Simulation summary

Sc₆GeSe₂S₃ [C2/m], Lu(Sc) (site 2 of 2), 1 in 18 by SevenNet-l3i5 (machine-learned potential) → substitution energy E_sub -0.07 eV
Nb6WIr [Amm2], Ti substituting for Nb (site 1 of 4), 1 in 24 by r2SCAN meta-GGA → substitution energy E_sub 0.15 eV
Au₄Sn₃ [I4̄3d], Sb(Sn), 1 in 12 by rev-vdW-DF2 (remark: doubtful: it includes the strain energy of another functional's geometry) → substitution energy E_sub 0.32 eV
Ti2W [P-3m1], Ta substituting for Ti, 1 in 36 by TM (remark: doubtful: it includes the strain energy of another functional's geometry) → substitution energy E_sub -0.11 eV
Pd₃NiSi₄ [Pm], Ga(Si) (site 2 of 4), 1 in 16 by r2SCAN meta-GGA → substitution energy E_sub -0.35 eV
calcium-intercalated graphite (CaC₆), La(Ca), 1 in 8 by SevenNet-0 (machine-learned potential) → substitution energy E_sub 0.18 eV
CuAl₆ [I4/mmm], Ag(Cu), 1 in 5 by SOGGA11 → substitution energy E_sub 0.39 eV
In₃S₄ [I4₁/amd], Na(In) (6-fold site), 1 in 12 by r2SCAN meta-GGA (remark: doubtful: it includes the strain energy of another functional's geometry) → substitution energy E_sub -2.47 eV
Al₄NP₃ [Amm2], Zn(Al) (next to 4 P), 1 in 24 by DFT-LDA (remark: doubtful: it includes the strain energy of another functional's geometry) → substitution energy E_sub 1.50 eV
CaTi₂O₄ [Cmcm], Pb(Ti), 1 in 12 by DFT (PBEsol) → substitution energy E_sub 5.73 eV
RuSn₂ [I4/mcm], Mn(Ru), 1 in 8 by r2SCAN meta-GGA → substitution energy E_sub -0.15 eV
zinc-blende GaAs [F4̄3m], Te(Ga), 1 in 27 by r2SCAN+D3(BJ) (remark: doubtful) → substitution energy E_sub 3.80 eV